Relaxed structures from a DFT study of a neutral B atom on C's site in H-covered 3C-SiC(001)-2×1

They can include metastable forms and reference structures, such as a clean host or a free molecule. Learned potentials proposed many of the starting structures, and made any amorphous part.

A slab (BC111H32Si112, net moment 1 μB), relaxed in r2SCAN+rVV10 with the first 48 atoms held:
256
Lattice="12.311 0 0 0 12.311 0 0 0 30" pbc="T T F"
H 0.355 1.539 6
H 2.723 1.539 6
H 6.511 1.539 6
H 8.878 1.539 6
H 0.355 4.617 6
H 2.723 4.617 6
H 6.511 4.617 6
H 8.878 4.617 6
H 0.355 7.694 6
H 2.723 7.694 6
H 6.511 7.694 6
H 8.878 7.694 6
H 0.355 10.772 6
H 2.723 10.772 6
H 6.511 10.772 6
H 8.878 10.772 6
C 0.739 1.539 7.01
C 2.339 1.539 7.01
C 6.894 1.539 7.01
C 8.494 1.539 7.01
C 0.739 4.617 7.01
C 2.339 4.617 7.01
C 6.894 4.617 7.01
C 8.494 4.617 7.01
C 0.739 7.694 7.01
C 2.339 7.694 7.01
C 6.894 7.694 7.01
C 8.494 7.694 7.01
C 0.739 10.772 7.01
C 2.339 10.772 7.01
C 6.894 10.772 7.01
C 8.494 10.772 7.01
Si 0 0 7.913
Si 3.078 0 7.913
Si 6.156 0 7.913
Si 9.233 0 7.913
Si 0 3.078 7.913
Si 3.078 3.078 7.913
Si 6.156 3.078 7.913
Si 9.233 3.078 7.913
Si 0 6.156 7.913
Si 3.078 6.156 7.913
Si 6.156 6.156 7.913
Si 9.233 6.156 7.913
Si 0 9.233 7.913
Si 3.078 9.233 7.913
Si 6.156 9.233 7.913
Si 9.233 9.233 7.913
C 4.616 0 8.924
C 4.616 3.078 8.925
C 10.773 3.076 8.922
C 4.616 6.156 8.924
C 10.773 6.156 8.922
C 4.616 9.234 8.923
C 10.773 9.235 8.921
C 10.773 12.309 8.921
C 1.539 0 9.146
C 7.693 -0.001 9.145
C 1.54 3.078 9.146
C 7.694 3.077 9.146
C 1.539 6.156 9.146
C 7.694 6.155 9.146
C 1.538 9.234 9.145
C 7.693 9.234 9.144
Si 4.618 1.539 10.099
Si 10.774 1.534 10.095
Si 4.619 4.617 10.1
Si 10.773 4.616 10.097
Si 4.616 7.696 10.098
Si 10.773 7.697 10.095
Si 4.615 10.773 10.1
Si 10.77 10.771 10.099
Si 1.537 1.539 10.157
Si 7.695 1.537 10.156
Si 1.537 4.617 10.156
Si 7.696 4.616 10.157
Si 1.536 7.696 10.155
Si 7.694 7.696 10.156
Si 1.536 10.772 10.157
Si 7.692 10.772 10.157
C 3.107 1.538 11.213
C 6.124 1.537 11.211
C 9.27 1.53 11.202
C 12.282 1.537 11.211
C 3.109 4.618 11.214
C 6.125 4.617 11.213
C 9.268 4.615 11.207
C 12.282 4.616 11.212
C 3.104 7.699 11.209
C 6.123 7.696 11.21
C 9.268 7.7 11.202
C 12.28 7.695 11.211
C 3.104 10.773 11.211
C 6.122 10.772 11.211
C 9.261 10.771 11.211
C 12.278 10.772 11.212
Si 3.095 -0.001 12.303
Si 6.131 -0.001 12.302
Si 12.286 -0.001 12.303
Si 3.092 3.078 12.3
Si 6.141 3.077 12.302
Si 9.263 3.067 12.288
Si 12.289 3.075 12.3
Si 3.089 6.162 12.295
Si 6.139 6.157 12.3
Si 9.26 6.162 12.288
Si 12.287 6.156 12.3
Si 3.094 9.236 12.301
Si 6.13 9.234 12.301
Si 9.25 9.232 12.3
Si 12.285 9.233 12.302
Si 9.251 12.309 12.3
C 7.715 3.056 13.343
C 7.711 6.169 13.344
C 1.534 -0.001 13.374
C 4.611 -0.001 13.406
C 1.538 3.077 13.375
C 4.618 3.074 13.409
C 10.775 3.074 13.403
C 1.536 6.156 13.374
C 4.609 6.17 13.399
C 10.773 6.155 13.403
C 1.533 9.233 13.373
C 4.609 9.238 13.404
C 7.689 9.233 13.371
C 10.767 9.232 13.406
C 7.691 12.307 13.371
C 10.768 12.309 13.407
Si 7.726 4.611 14.43
Si 1.534 1.537 14.479
Si 4.614 1.532 14.494
Si 7.687 1.536 14.474
Si 10.766 1.537 14.486
Si 1.525 4.617 14.476
Si 4.56 4.634 14.468
Si 10.777 4.614 14.481
Si 1.531 7.695 14.477
Si 4.607 7.705 14.488
Si 7.685 7.69 14.472
Si 10.764 7.692 14.485
Si 1.532 10.771 14.477
Si 4.61 10.773 14.488
Si 7.686 10.769 14.475
Si 10.764 10.77 14.487
C 3.074 1.537 15.573
C 6.147 1.497 15.573
C 9.228 1.535 15.568
C 12.302 1.537 15.57
C 3.056 4.618 15.581
B 6.192 4.602 15.592
C 9.258 4.611 15.566
C 12.305 4.614 15.571
C 3.07 7.695 15.572
C 6.141 7.726 15.569
C 9.225 7.691 15.567
C 12.3 7.693 15.569
C 3.072 10.771 15.571
C 6.145 10.768 15.57
C 9.227 10.769 15.569
C 12.301 10.77 15.57
Si 6.119 3.022 16.684
Si 3.081 3.071 16.671
Si 9.232 3.074 16.657
Si 12.29 3.074 16.662
Si 9.229 6.149 16.652
Si 3.072 6.161 16.67
Si 6.097 6.206 16.675
Si 12.287 6.154 16.661
Si 3.079 9.234 16.664
Si 6.132 9.243 16.661
Si 9.233 9.229 16.658
Si 12.289 9.231 16.661
Si 3.081 12.309 16.665
Si 6.135 12.294 16.664
Si 9.234 12.307 16.66
Si 12.291 12.309 16.661
C 1.526 3.074 17.728
C 7.697 3.055 17.741
C 1.521 6.156 17.729
C 7.686 6.156 17.727
C 1.527 9.232 17.725
C 7.683 9.231 17.724
C 1.529 12.309 17.725
C 7.686 12.301 17.727
C 4.589 3.052 17.805
C 10.762 3.072 17.775
C 4.582 6.173 17.802
C 10.758 6.153 17.773
C 4.603 9.233 17.781
C 10.76 9.23 17.773
C 4.606 12.304 17.783
C 10.762 12.307 17.774
Si 1.527 1.535 18.798
Si 7.688 1.523 18.804
Si 1.525 4.614 18.796
Si 7.676 4.608 18.783
Si 1.523 7.695 18.798
Si 7.679 7.696 18.795
Si 1.527 10.77 18.795
Si 7.684 10.766 18.797
Si 4.596 1.526 18.904
Si 10.76 1.534 18.887
Si 4.6 4.611 18.887
Si 10.757 4.613 18.882
Si 4.592 7.701 18.903
Si 10.758 7.691 18.884
Si 4.603 10.769 18.894
Si 10.759 10.768 18.885
C 0.007 1.535 19.93
C 3.039 1.528 19.946
C 6.164 1.528 19.936
C 9.208 1.527 19.94
C 0.003 4.614 19.929
C 3.042 4.614 19.934
C 6.162 4.611 19.924
C 9.198 4.612 19.924
C 0.002 7.693 19.931
C 3.036 7.699 19.944
C 6.16 7.692 19.932
C 9.201 7.691 19.929
C 0.005 10.77 19.927
C 3.042 10.769 19.937
C 6.164 10.766 19.933
C 9.203 10.765 19.932
Si 0.33 3.075 20.967
Si 2.712 3.075 20.972
Si 6.491 3.073 20.964
Si 8.873 3.074 20.965
Si 6.49 6.149 20.963
Si 8.871 6.149 20.962
Si 0.329 6.153 20.967
Si 2.711 6.153 20.972
Si 0.326 9.233 20.969
Si 2.707 9.235 20.98
Si 6.492 9.228 20.971
Si 8.874 9.227 20.969
Si 0.328 12.306 20.969
Si 2.708 12.303 20.98
Si 6.494 12.302 20.974
Si 8.877 12.3 20.976
H 3.42 3.08 22.278
H 5.78 3.078 22.269
H 9.581 3.082 22.271
H 11.926 3.076 22.269
H 5.778 6.147 22.267
H 3.419 6.151 22.278
H 9.582 6.15 22.266
H 11.925 6.153 22.269
H 3.417 9.239 22.284
H 5.779 9.228 22.274
H 9.585 9.225 22.273
H 11.918 9.236 22.268
H 3.418 12.298 22.285
H 5.78 12.298 22.277
H 9.584 12.292 22.282
H 11.918 12.304 22.268

A slab (BC111H32Si112, net moment 1 μB), relaxed in r2SCAN+rVV10 with the first 48 atoms held:
256
Lattice="12.311 0 0 0 12.311 0 0 0 30" pbc="T T F"
H 0.355 1.539 6
H 2.723 1.539 6
H 6.511 1.539 6
H 8.878 1.539 6
H 0.355 4.617 6
H 2.723 4.617 6
H 6.511 4.617 6
H 8.878 4.617 6
H 0.355 7.694 6
H 2.723 7.694 6
H 6.511 7.694 6
H 8.878 7.694 6
H 0.355 10.772 6
H 2.723 10.772 6
H 6.511 10.772 6
H 8.878 10.772 6
C 0.739 1.539 7.01
C 2.339 1.539 7.01
C 6.894 1.539 7.01
C 8.494 1.539 7.01
C 0.739 4.617 7.01
C 2.339 4.617 7.01
C 6.894 4.617 7.01
C 8.494 4.617 7.01
C 0.739 7.694 7.01
C 2.339 7.694 7.01
C 6.894 7.694 7.01
C 8.494 7.694 7.01
C 0.739 10.772 7.01
C 2.339 10.772 7.01
C 6.894 10.772 7.01
C 8.494 10.772 7.01
Si 0 0 7.913
Si 3.078 0 7.913
Si 6.156 0 7.913
Si 9.233 0 7.913
Si 0 3.078 7.913
Si 3.078 3.078 7.913
Si 6.156 3.078 7.913
Si 9.233 3.078 7.913
Si 0 6.156 7.913
Si 3.078 6.156 7.913
Si 6.156 6.156 7.913
Si 9.233 6.156 7.913
Si 0 9.233 7.913
Si 3.078 9.233 7.913
Si 6.156 9.233 7.913
Si 9.233 9.233 7.913
C 4.616 0 8.92
C 10.772 0 8.92
C 4.614 3.072 8.912
C 10.776 3.072 8.911
C 4.614 6.155 8.915
C 10.775 6.156 8.914
C 4.613 9.239 8.912
C 10.775 9.239 8.912
C 1.539 0 9.144
C 7.694 0 9.143
C 1.539 3.077 9.142
C 7.694 3.077 9.142
C 1.539 6.156 9.142
C 7.694 6.156 9.144
C 1.539 9.234 9.142
C 7.694 9.234 9.142
Si 4.617 1.539 10.102
Si 10.771 1.539 10.102
Si 4.61 4.611 10.093
Si 10.779 4.61 10.094
Si 4.61 7.701 10.093
Si 10.779 7.701 10.094
Si 4.618 10.772 10.102
Si 10.771 10.772 10.102
Si 1.539 1.54 10.159
Si 7.694 1.54 10.16
Si 1.539 4.616 10.158
Si 7.695 4.617 10.163
Si 1.539 7.695 10.158
Si 7.694 7.694 10.163
Si 1.539 10.771 10.159
Si 7.694 10.771 10.16
C 3.108 1.539 11.212
C 6.126 1.538 11.212
C 9.263 1.538 11.212
C 12.281 1.539 11.212
C 3.104 4.616 11.209
C 6.108 4.6 11.186
C 9.282 4.6 11.185
C 12.285 4.616 11.209
C 3.104 7.695 11.209
C 6.107 7.711 11.186
C 9.282 7.711 11.186
C 12.285 7.695 11.209
C 3.108 10.772 11.212
C 6.126 10.773 11.212
C 9.263 10.773 11.212
C 12.281 10.772 11.212
Si 3.1 0 12.305
Si 6.134 0 12.305
Si 9.254 0 12.305
Si 12.289 0 12.305
Si 3.1 3.08 12.305
Si 6.135 3.083 12.304
Si 9.254 3.084 12.304
Si 12.289 3.08 12.305
Si 3.091 6.155 12.306
Si 6.101 6.156 12.283
Si 9.288 6.155 12.282
Si 12.298 6.156 12.306
Si 3.1 9.23 12.305
Si 6.135 9.227 12.304
Si 9.254 9.227 12.304
Si 12.289 9.23 12.305
C 1.539 0 13.374
C 4.617 0 13.409
C 7.694 0 13.376
C 10.772 0 13.409
C 1.539 3.078 13.374
C 4.617 3.079 13.409
C 7.694 3.062 13.375
C 10.772 3.079 13.409
C 1.539 6.155 13.373
C 4.586 6.155 13.406
B 7.694 6.156 13.352
C 10.803 6.155 13.406
C 1.539 9.233 13.374
C 4.617 9.232 13.409
C 7.694 9.249 13.375
C 10.772 9.232 13.409
Si 1.539 1.54 14.478
Si 4.617 1.541 14.489
Si 7.694 1.536 14.483
Si 10.772 1.541 14.489
Si 1.539 4.619 14.48
Si 4.617 4.621 14.49
Si 7.694 4.6 14.516
Si 10.772 4.621 14.49
Si 1.539 7.692 14.48
Si 4.617 7.69 14.49
Si 7.695 7.711 14.516
Si 10.772 7.69 14.49
Si 1.539 10.771 14.478
Si 4.617 10.77 14.489
Si 7.694 10.775 14.483
Si 10.772 10.77 14.489
C 3.08 1.539 15.572
C 6.152 1.538 15.575
C 9.237 1.538 15.575
C 12.309 1.539 15.572
C -0.001 4.616 15.575
C 3.079 4.616 15.575
C 6.138 4.604 15.596
C 9.25 4.604 15.596
C -0.001 7.695 15.575
C 3.079 7.695 15.575
C 6.138 7.707 15.596
C 9.251 7.707 15.596
C 3.08 10.772 15.572
C 6.152 10.773 15.575
C 9.237 10.773 15.575
C 12.309 10.772 15.572
Si 3.089 0 16.663
Si 6.143 0 16.665
Si 9.246 0 16.665
Si 12.3 0 16.663
Si 3.088 3.078 16.665
Si 6.137 3.073 16.674
Si 9.252 3.073 16.674
Si 12.301 3.078 16.665
Si 3.088 6.155 16.664
Si 6.14 6.155 16.667
Si 9.248 6.155 16.667
Si 12.3 6.155 16.664
Si 3.088 9.233 16.665
Si 6.137 9.238 16.674
Si 9.252 9.238 16.674
Si 12.301 9.233 16.665
C 1.539 0 17.727
C 7.694 0 17.727
C 1.539 3.076 17.729
C 7.694 3.075 17.73
C 1.539 6.155 17.728
C 7.694 6.155 17.727
C 1.539 9.235 17.729
C 7.694 9.236 17.73
C 4.615 0 17.78
C 10.774 0 17.78
C 4.611 3.072 17.787
C 10.778 3.072 17.787
C 4.613 6.155 17.783
C 10.776 6.155 17.783
C 4.611 9.239 17.787
C 10.778 9.239 17.787
Si 1.539 1.538 18.798
Si 7.694 1.538 18.798
Si 1.539 4.616 18.797
Si 7.694 4.616 18.794
Si 1.539 7.694 18.797
Si 7.694 7.694 18.794
Si 1.539 10.773 18.798
Si 7.694 10.773 18.798
Si 4.614 1.537 18.894
Si 10.775 1.537 18.894
Si 4.614 4.616 18.891
Si 10.774 4.616 18.891
Si 4.614 7.695 18.891
Si 10.774 7.695 18.891
Si 4.614 10.774 18.894
Si 10.775 10.774 18.894
C 0.022 1.537 19.937
C 3.056 1.537 19.937
C 6.175 1.537 19.934
C 9.214 1.537 19.934
C 0.021 4.616 19.935
C 3.057 4.616 19.935
C 6.175 4.616 19.931
C 9.214 4.616 19.931
C 0.021 7.695 19.935
C 3.057 7.695 19.935
C 6.175 7.695 19.931
C 9.214 7.695 19.931
C 0.022 10.774 19.937
C 3.056 10.774 19.937
C 6.175 10.773 19.934
C 9.214 10.773 19.934
Si 0.349 0 20.976
Si 2.729 0 20.976
Si 6.504 0 20.972
Si 8.885 0 20.972
Si 0.348 3.077 20.972
Si 2.73 3.077 20.972
Si 6.504 3.078 20.969
Si 8.885 3.078 20.969
Si 0.348 6.155 20.971
Si 2.73 6.155 20.971
Si 6.504 6.155 20.968
Si 8.885 6.155 20.968
Si 0.348 9.234 20.972
Si 2.73 9.234 20.972
Si 6.504 9.233 20.969
Si 8.885 9.233 20.969
H 3.443 0 22.278
H 5.791 0 22.276
H 9.598 0 22.276
H 11.946 0 22.278
H 3.442 3.077 22.275
H 5.792 3.078 22.273
H 9.597 3.078 22.273
H 11.947 3.077 22.275
H 3.442 6.155 22.275
H 5.792 6.155 22.272
H 9.597 6.155 22.272
H 11.947 6.155 22.275
H 3.442 9.234 22.275
H 5.792 9.233 22.273
H 9.597 9.233 22.273
H 11.947 9.234 22.275

A slab (BC111H32Si112, net moment 1 μB), relaxed in r2SCAN+rVV10 with the first 48 atoms held:
256
Lattice="12.311 0 0 0 12.311 0 0 0 30" pbc="T T F"
H 0.355 1.539 6
H 2.723 1.539 6
H 6.511 1.539 6
H 8.878 1.539 6
H 0.355 4.617 6
H 2.723 4.617 6
H 6.511 4.617 6
H 8.878 4.617 6
H 0.355 7.694 6
H 2.723 7.694 6
H 6.511 7.694 6
H 8.878 7.694 6
H 0.355 10.772 6
H 2.723 10.772 6
H 6.511 10.772 6
H 8.878 10.772 6
C 0.739 1.539 7.01
C 2.339 1.539 7.01
C 6.894 1.539 7.01
C 8.494 1.539 7.01
C 0.739 4.617 7.01
C 2.339 4.617 7.01
C 6.894 4.617 7.01
C 8.494 4.617 7.01
C 0.739 7.694 7.01
C 2.339 7.694 7.01
C 6.894 7.694 7.01
C 8.494 7.694 7.01
C 0.739 10.772 7.01
C 2.339 10.772 7.01
C 6.894 10.772 7.01
C 8.494 10.772 7.01
Si 0 0 7.913
Si 3.078 0 7.913
Si 6.156 0 7.913
Si 9.233 0 7.913
Si 0 3.078 7.913
Si 3.078 3.078 7.913
Si 6.156 3.078 7.913
Si 9.233 3.078 7.913
Si 0 6.156 7.913
Si 3.078 6.156 7.913
Si 6.156 6.156 7.913
Si 9.233 6.156 7.913
Si 0 9.233 7.913
Si 3.078 9.233 7.913
Si 6.156 9.233 7.913
Si 9.233 9.233 7.913
C 4.615 0 8.925
C 10.772 0 8.926
C 4.615 3.076 8.923
C 10.773 3.078 8.926
C 4.616 6.156 8.924
C 10.774 6.155 8.927
C 4.615 9.235 8.923
C 10.773 9.233 8.926
C 1.535 0 9.145
C 7.693 0 9.146
C 1.54 3.075 9.147
C 7.701 3.072 9.14
C 1.542 6.156 9.15
C 7.698 6.155 9.145
C 1.539 9.237 9.147
C 7.701 9.239 9.14
Si 4.614 1.538 10.101
Si 10.768 1.538 10.102
Si 4.624 4.614 10.095
Si 7.7 4.608 10.146
Si 10.77 4.615 10.101
Si 4.624 7.697 10.095
Si 7.7 7.702 10.147
Si 10.77 7.696 10.101
Si 4.614 10.774 10.101
Si 10.768 10.773 10.102
Si 1.535 1.536 10.161
Si 7.692 1.538 10.157
Si 1.527 4.614 10.154
Si 1.527 7.697 10.154
Si 1.535 10.776 10.16
Si 7.691 10.773 10.157
C 3.102 1.536 11.213
C 6.122 1.537 11.213
C 9.259 1.538 11.216
C 12.277 1.539 11.216
C 3.109 4.607 11.21
C 6.14 4.599 11.186
C 9.263 4.615 11.213
C 12.279 4.617 11.218
C 3.108 7.705 11.209
C 6.139 7.711 11.186
C 9.263 7.696 11.213
C 12.279 7.695 11.218
C 3.102 10.775 11.213
C 6.122 10.773 11.213
C 9.259 10.772 11.216
C 12.277 10.772 11.216
Si 3.094 0 12.307
Si 6.127 0 12.304
Si 9.247 0 12.306
Si 12.283 0 12.307
Si 3.095 3.068 12.311
Si 6.125 3.077 12.304
Si 9.247 3.077 12.305
Si 12.284 3.075 12.309
Si 3.047 6.157 12.272
Si 6.156 6.155 12.252
Si 9.256 6.155 12.3
Si 12.277 6.156 12.307
Si 3.094 9.244 12.31
Si 6.125 9.233 12.304
Si 9.247 9.233 12.305
Si 12.283 9.236 12.308
C 1.532 0 13.378
C 4.609 0 13.412
C 7.686 0 13.377
C 10.765 0 13.412
C 4.607 3.04 13.414
C 1.532 3.076 13.379
C 7.685 3.077 13.376
C 10.764 3.077 13.412
C 1.523 6.156 13.387
B 4.654 6.154 13.446
C 7.708 6.155 13.374
C 10.768 6.155 13.413
C 1.531 9.235 13.379
C 7.684 9.233 13.376
C 10.764 9.233 13.411
C 4.607 9.27 13.413
Si 1.531 1.537 14.484
Si 4.606 1.525 14.493
Si 7.683 1.539 14.48
Si 10.762 1.538 14.492
Si 1.529 4.61 14.489
Si 4.583 4.563 14.514
Si 7.678 4.617 14.476
Si 10.761 4.615 14.492
Si 1.529 7.701 14.489
Si 4.581 7.748 14.513
Si 7.678 7.693 14.476
Si 10.761 7.696 14.492
Si 1.53 10.774 14.484
Si 4.606 10.786 14.493
Si 7.683 10.772 14.48
Si 10.762 10.772 14.492
C 3.068 1.534 15.58
C 6.143 1.534 15.578
C 9.225 1.538 15.574
C 12.298 1.538 15.576
C 3.049 4.593 15.604
C 6.152 4.603 15.59
C 9.223 4.615 15.573
C 12.294 4.615 15.577
C 3.048 7.717 15.604
C 6.151 7.707 15.589
C 9.223 7.695 15.573
C 12.294 7.696 15.577
C 3.068 10.776 15.58
C 6.143 10.776 15.578
C 9.225 10.772 15.574
C 12.298 10.773 15.576
Si 3.075 0 16.671
Si 6.133 0 16.669
Si 9.233 0 16.665
Si 12.288 0 16.667
Si 3.066 3.067 16.681
Si 6.133 3.068 16.673
Si 9.231 3.077 16.665
Si 12.286 3.076 16.669
Si 3.073 6.155 16.664
Si 6.126 6.155 16.659
Si 9.229 6.155 16.662
Si 12.286 6.155 16.666
Si 3.066 9.244 16.681
Si 6.133 9.242 16.672
Si 9.231 9.234 16.665
Si 12.286 9.235 16.668
C 1.524 0 17.734
C 7.684 0 17.731
C 1.518 3.069 17.741
C 7.685 3.073 17.733
C 1.522 6.155 17.731
C 7.68 6.155 17.725
C 1.518 9.241 17.741
C 7.684 9.237 17.732
C 4.604 0 17.785
C 10.76 0 17.781
C 4.603 3.072 17.786
C 10.758 3.076 17.781
C 4.602 6.155 17.778
C 10.757 6.155 17.779
C 4.602 9.238 17.785
C 10.758 9.234 17.781
Si 1.521 1.535 18.807
Si 7.683 1.536 18.801
Si 1.523 4.615 18.799
Si 7.68 4.616 18.795
Si 1.522 7.695 18.799
Si 7.68 7.694 18.795
Si 1.521 10.775 18.807
Si 7.683 10.774 18.801
Si 4.603 1.537 18.897
Si 10.758 1.538 18.894
Si 4.602 4.616 18.889
Si 10.757 4.617 18.89
Si 4.602 7.694 18.889
Si 10.757 7.694 18.89
Si 4.603 10.774 18.896
Si 10.758 10.773 18.893
C 0.002 1.536 19.942
C 3.043 1.537 19.939
C 6.163 1.537 19.937
C 9.201 1.538 19.937
C 0.004 4.616 19.935
C 3.043 4.616 19.933
C 6.161 4.616 19.931
C 9.199 4.617 19.932
C 0.004 7.694 19.935
C 3.043 7.694 19.932
C 6.161 7.694 19.931
C 9.199 7.694 19.932
C 0.002 10.774 19.942
C 3.043 10.773 19.939
C 6.163 10.773 19.936
C 9.201 10.773 19.937
Si 0.331 0 20.981
Si 2.715 0 20.979
Si 6.491 0 20.976
Si 8.873 0 20.976
Si 0.332 3.079 20.974
Si 2.715 3.079 20.972
Si 6.49 3.079 20.971
Si 8.872 3.079 20.971
Si 0.333 6.155 20.972
Si 2.715 6.155 20.97
Si 6.489 6.155 20.968
Si 8.871 6.155 20.969
Si 0.332 9.232 20.974
Si 2.715 9.232 20.972
Si 6.49 9.232 20.97
Si 8.872 9.231 20.971
H 3.428 0 22.282
H 5.779 0 22.279
H 9.586 -0.001 22.279
H 11.933 0 22.286
H 3.426 3.082 22.276
H 5.778 3.081 22.274
H 9.584 3.081 22.275
H 11.934 3.081 22.279
H 3.427 6.155 22.273
H 5.777 6.154 22.271
H 9.583 6.155 22.272
H 11.934 6.155 22.276
H 3.426 9.229 22.276
H 5.778 9.23 22.274
H 9.584 9.229 22.274
H 11.934 9.23 22.279
